DFT results

According to HISS, interstitially incorporated H close to where the HfO2/SiO2 stack meets a strained Si0.75Ge0.25(001) layer pseudomorphic to Si (in Si0.75Ge0.25, 6.6 Å from the lower Si0.75Ge0.25(001)/SiO2 interface (no. 4), bonded to 2 Si for q = +1 and 1 Si for q = -1) (remark: one site in one model; the same calculation in HSE06 missed its lab check) has a transition level above valence band of Si0.75Ge0.25 (+1/-1) of 0.75 eV.

According to r²SCAN, a Si vacancy close to the interface of a Si0.75Ge0.25 epilayer pseudomorphically strained to Si(001) (7.6 Å deep in Si0.75Ge0.25 from interface 1, site coordinated by 1 Ge and 3 Si) (remark: one site in one model; one charge is only metastable; the same calculation in HSE06 missed its lab check) has a transition level above valence band of Si0.75Ge0.25 (+2/+1) of -0.25 eV and a transition level above valence band of Si0.75Ge0.25 (+1/0) of -0.21 eV.

At the r²SCAN level, a Si vacancy near the interface of SiO2 on Si0.75Ge0.25(001) strained to Si (3.3 Å into the Si0.75Ge0.25 from interface 2, at a site bonded to 1 Ge + 3 Si) (remark: one site in one model; one charge is only metastable; the defect moves or rebonds away from this site; a nearby site is lower; a lower state of another sort isn't counted; not converged with the cell's size; the same calculation in HSE06 missed its lab check) shows a transition level above valence band of Si0.75Ge0.25 (+2/0) of -0.16 eV.